First-principles data

Experimentally, bulk Ga2O3 (β, C2/m) has a smallest direct gap of 4.9 eV (ARPES). With HSEsol, we obtain for the (010) facet of Rh2O3(II)-type gallium sesquioxide (7.5 Å thick) a calculated smallest direct gap of 2.587 eV.
Calculations on the (100) facet of In2Ga3As2Sb3 (Imm2) (8.6 Å thick) with rev-vdW-DF2 yield a calculated smallest direct gap of 0.352 eV.
With HSE06, we obtain for cesium tetrabromogallate (CsGaBr4) (Pnma) a calculated smallest direct gap of 4.774 eV.
Calculations on the (10-10) facet of AuRhO2 (P63/mmc) (8.0 Å thick) with HSE06 yield a calculated smallest direct gap of 1.089 eV.
Calculations on the (100) facet of Cs2Tl3Cl5 (C2/m) (20.0 Å thick) with HSE06 yield a calculated smallest direct gap of 3.866 eV.
Calculations on the (100) surface of Sc2Ga3AlN6 (C2/m) (9.1 Å film) with r2SCAN yield a calculated smallest direct gap of 1.510 eV.
With HSE06, we obtain for K3BP2 (C2/c) a calculated smallest direct gap of 2.635 eV.
Calculations on the (100) facet of α-yttrium sulfofluoride (14.9 Å thick) with HSE06 yield a calculated smallest direct gap of 2.624 eV.
Calculations on the (010) surface of In2Al2PSb3 (Cm) (10.9 Å film) with HSE06 yield a calculated smallest direct gap of 1.552 eV.
Calculations on In2GaAs3 (C2221) with r2SCAN yield a calculated smallest direct gap of 0.324 eV.
Calculations on the (110) facet of Cs4TlCl5 (I4) (15.1 Å thick) with HSE06 yield a calculated smallest direct gap of 5.171 eV.
Calculations on the (11-20) facet of NaRhSe2 (R-3m) (9.4 Å thick) with HSE06 yield a calculated smallest direct gap of 0.900 eV.